Calculated properties

formula & space group & system & theory & remark & surface energy [J/m2] \\
\hline
Ca2 Ge3 O8(110) slab & C2/m & 10.3-Å-thick slab & HISS & doubtful: it includes the strain energy of another functional's geometry & 0.95 \\
Pb4 Sn1 Te5(001) slab & I4/mmm & 16.0-Å-thick slab & r2SCAN & - & 0.22 \\
As1 C1 Nb1 Zr1(11$\bar{2}$0) slab & P$\bar{3}$m1 & 5.0-Å-thick slab & PBEsol & - & 2.42 \\
Au1 In2 Pd8(001) slab & C2/m & 6.0-Å-thick slab & r2SCAN+SOC & doubtful: it includes the strain energy of another functional's geometry & 1.49 \\
Cl1 F6 K1(11$\bar{2}$0) slab & R$\bar{3}$ & 7.5-Å-thick slab & r2SCAN & - & 0.08 \\
Ti5Ni6Al & Immm & (001) surface, 17.9 Å film & MACE-MPA-0 (machine-learned potential) & - & 1.88 \\
In1 Sn1 Zr1(001) slab & Cmcm & 6.2-Å-thick slab & PBEsol & - & 1.31 \\
Hf2NiSi2 & P4/mbm & (100) surface, 6.1 Å film & HISS & doubtful: it includes the strain energy of another functional's geometry & 2.20 \\
TaPd3 & P21/m & (001) surface, 9.0 Å film & LDA & doubtful: it includes the strain energy of another functional's geometry & 2.39 \\
Cu1 Ge2 Ir1 La1(100) slab & I$\bar{4}$m2 & 8.3-Å-thick slab & LDA & doubtful: it includes the strain energy of another functional's geometry & 1.29 \\
Ga1 Pt2 Si1 Y1(100) slab & P4/nmm & 8.3-Å-thick slab & BEEF-vdW & doubtful: it includes the strain energy of another functional's geometry & 1.25 \\
Fe1 La1 Mn1 Si2(100) slab & I$\bar{4}$m2 & 5.9-Å-thick slab & HSE06 & doubtful: it includes the strain energy of another functional's geometry & 1.63 \\